Computed values

r²SCAN with HSE06 band edges predicts that Ga vacancy in AgHg2GaS4 (space group I-42m) (in the growth that favours it most) (remark: further charges may be stable) has an energy of defect formation with the Fermi level at the gap centre of 1.64 eV.